DFT (r2SCAN) predicts that Sc6Ga2CN7 (R-3m) (dopant pair: middle) has a calculated widest gap in the density of states around EF of 0.601 eV and a calculated HOMO-LUMO gap of 0.000 eV. DFT-PBE gives a neutral Ti-site vacancy in tetragonal BTO (P4mm) (30-atom host supercell, chemical potentials taken from the elemental phases) a formation energy of 13.82 eV. r²SCAN+D4 predicts that the (11-20) surface of InGaSb2 (P3m1) (6.8 Å film) (remark: doubtful: it includes the strain energy of another functional's geometry) has a surface energy per unit area of 0.51 J/m^2. PBE+D3(BJ) gives TaWSe4 (P-6m2) a cell parameter a of 3.353 Å and a cell parameter along the c axis of 12.69 Å. DFT-PBEsol gives Pb2CGe (R3m) a formation energy per atom of 0.42 eV per atom. DFT (LDA) gives Sn4SiGe3O16 (Imm2) a direction-averaged hole mass mh (harmonic mean) of 1.547 m_0. DFT (r2SCAN) gives Mg3STe2 (P3m1) a calculated lowest direct bandgap of 2.267 eV. MACE-MPA-0+D3(BJ) (machine-learned potential) gives In9Ga3Se9Te2S (P31m) a formation energy per atom of -0.48 eV per atom. PBE+D3(BJ) predicts that BiSb5Te9 (Cm) has a mean atomic volume of 31.8 Å³ per atom. r²SCAN+D3(BJ) gives neutral interstitial S in Ga4TeSe2S (P3m1) (32-atom host supercell, chemical potentials taken from the elemental phases) (remark: doubtful) a formation energy of 0.86 eV. PET-OMat-S (machine-learned potential) gives TiSnS4 (1 1 0) (Imma) (10.2 Å thick film) a surface energy per unit area of 0.25 J/m^2. DFT (r2SCAN) gives Ga incorporated on the Si sublattice in Ta2Si (ditantalum silicide) (Ibam) ((100)-oriented, in-plane biaxial strain of -1%, 1 of 8 sites doped) an average DOS within approximately ±0.4 eV of the Fermi level of 0.516 states/eV per atom. AM05 predicts that a neutral H interstitial in SnSi4C5 (R3m) (simulation box of 30 atoms) has a calculated widest gap in the density of states around EF of 1.037 eV and a calculated HOMO-LUMO gap of 0.000 eV. DFT (r2SCAN) predicts that Zr incorporated on the Y sublattice in elpasolite Rb2NaYF6 (Fm-3m) (1-in-4 replacement) has an energy of substitution of 3.25 eV. DFT-PBEsol predicts that HfZrO4 (HZO) (P-42_1m) has a cell parameter a of 4.840 Å and a cell parameter along the c axis of 6.450 Å. PET-OMat-S (machine-learned potential) predicts that In4P2AsSb (Pmm2) has a bulk modulus B0 of 48 GPa. rev-vdW-DF2 gives Cl substituting for Se (next to 3 Mo) in TaMoS2Se2 (R3m) (1 in 8) an average DOS within approximately ±0.4 eV of the Fermi level of 0.477 states/eV per atom. PBE+D3(BJ) predicts that neutral interstitial Se in TaWSSe3 (P3m1) (simulation box of 24 atoms) has an average DOS within approximately ±0.4 eV of the Fermi level of 0.156 states/eV per atom. DFT-PBEsol predicts that Ta2W2Mo3 (1 1 0) (C2/m) (8.7 Å thick film) has a surface energy per unit area of 3.54 J/m^2. r²SCAN+SOC predicts that Ag2S (silver sulphide) (P4_32_12) (remark: doubtful: it includes the strain energy of another functional's geometry) has a formation energy per atom of -0.12 eV per atom. Experimentally, Ag2S (α, orthorhombic, P21/c) has a formation enthalpy of -0.113 eV/atom (298 K). optB88-vdW predicts that Mo incorporated on the W sublattice in NbWSe2Te2 (P3m1) (1-in-4 replacement) (remark: doubtful: it includes the strain energy of another functional's geometry) has an energy of substitution of -0.44 eV. DFT (LDA) gives RuCuAl4 (1 0 0) (I422) (6.0 Å thick film) a work function Φ of 4.23 eV. DFT (r2SCAN) predicts that the (100) surface of ThBi2 (P4/nmm) (6.8 Å film) has an average nearest-neighbor distance ⟨dNN⟩ of 3.231 Å, a vertical distance between the film's topmost and bottommost nuclei of 4.756 Å and a minimum distance between any two atoms of 3.179 Å. hybrid DFT (HSE06) predicts that Ga2AsSb (11-20) (P3m1) (6.3 Å thick film) has a CBM depth below vacuum of 4.30 eV.